First-principles data

crystal  space group  theory  remark  net moment [μB per atom]
chalcopyrite TlCuS2  -  r²SCANh  -  0.00
Ra4OF6  P42/nmc  r²SCAN  -  0.00
PbTm2Se4  Pnma  r²SCAN+rVV10  4f moments left out  0.00
Sc5Si3  P63/mcm  revTPSS  -  0.00
Co8PdGe8Te7  P1  r²SCAN  -  0.00
Y3Ga  Pm-3m  r²SCAN  -  0.41
Al2SeO6  Pnnm  r²SCAN+rVV10  -  0.00
Rb4ZrSe4  P42/nmc  r²SCAN+rVV10  -  0.00
SbSe  P-3m1  r²SCAN+D4  -  0.00
Sc6As2S  C2/m  r²SCAN+rVV10  -  0.00
AlB31N32  Imm2  HSE06+D3  -  0.00
Ra2Mg16In  R3m  r²SCAN  -  0.00
TaS5  P21/m  rev-vdW-DF2  -  0.00
Y7FeAl24O48  C2  r²SCAN  the magnetic order is undecided  0.06
Mg5Se4S  Cmc21  HSE06  -  0.00
Ce7Ti4O6Se12  Cm  r²SCAN  the magnetic order is undecided  0.01